According to r2SCAN+rVV10, Sn:ZrO2 in the antipolar Pbca phase, 6.25 cation% Sn (-2% biaxial strain relative to the polar phase's (111) plane, lowest-energy orientation for this phase, one Zr30Sn2O64 SQS cell) has a Bader charge of Sn (average) of 2.61 e, a Bader charge of Zr (average) of 2.69 e and a Bader charge of O (average) of -1.34 e.